DFT results

When MgYRhCu (space group F-43m) is calculated with r²SCAN, the computed energy gap is 0.00 eV.
We ran SCAN on Ca3Se2Te (space group P-3m1) (at 3 GPa) and found that its computed energy gap is 1.74 eV.
We ran HSE06+D3(BJ) on Nb4C2SeSTe2 (space group Cm) and found that its computed energy gap is 0.00 eV.
When Hf2SnSe4Te2 (space group P3m1) (at the lattice parameters of Hf2TiSe4Te2) is calculated with rVV10, the computed energy gap is 0.00 eV.
When CdGa2SnAs4 (space group I-42m) is calculated with HSE06, the computed energy gap is 0.55 eV.
We ran HSE06 on MgCd2TeSe2 (space group C2/m) and found that its computed energy gap is 0.00 eV.
When TiInSb (space group P4/nmm) is calculated with OFR2, the computed energy gap is 0.00 eV.
We ran GGA-PBEsol on LaAuS3 (space group P21/m) and found that its computed energy gap is 0.83 eV.
When LiAgO (space group F-43m) is calculated with r2SCAN0, the computed energy gap is 1.07 eV.
When LaCuGa (space group Imm2) (at the lattice parameters of LaPdGa) is calculated with GGA-PBEsol, the computed energy gap is 0.00 eV.
When CsCaSb (space group P4/nmm) is calculated with HSE06, the computed energy gap is 2.23 eV.
We ran HSE06 on thortveitite-type In2Ge2O7 and found that its computed energy gap is 3.87 eV. In the lab, In2Ge2O7 (C2/m) shows a band gap of 4.43 eV.
We ran HSE06 on Cu2ZnSnS4 (space group I-42m) (+3% uniaxial strain along [100]) and found that its computed energy gap is 1.08 eV.
We ran HSE12 on ordered Cd0.75Zn0.25Pt (space group I4/mmm) and found that its computed energy gap is 0.00 eV.
We ran HSE06 on MgCuGaSe3 (space group Cm) and found that its computed energy gap is 1.35 eV.
When RbGaH (space group R-3m) is calculated with OFR2, the computed energy gap is 0.00 eV.
We ran SCAN+rVV10 on GaB3PAs3 (space group Cm) and found that its computed energy gap is 0.51 eV.
We ran r2SCAN+rVV10+SOC on Cd3IrAu2 (space group P4/mmm) and found that its computed energy gap is 0.00 eV.
When Mg2Y3Ag (space group P4/mmm) is calculated with r²SCAN, the computed energy gap is 0.00 eV.
We ran HSE06 on pyrochlore Lu2V2O7 (+2.4% axial strain in the [110] direction) (remark: doubtful) and found that its computed energy gap is 2.01 eV.
We ran optB88-vdW on Ti3Co (space group P63/mmc) (at the lattice parameters of Ti3Ga) and found that its computed energy gap is 0.00 eV. Experiment gives unstrained Ti3Co (phase not stated) a band gap of 0 eV (a metal, no gap).
When LuScIn4S8 (space group C2/m) is calculated with GGA-PBEsol, the computed energy gap is 0.00 eV.
When PtN2O2 (space group R-3m) (P = 3 GPa) is calculated with SOGGA11-X, the computed energy gap is 5.70 eV.
When BaSrTiSe4 (space group P21/m) is calculated with evGW0@r2SCAN, the computed energy gap is 3.44 eV.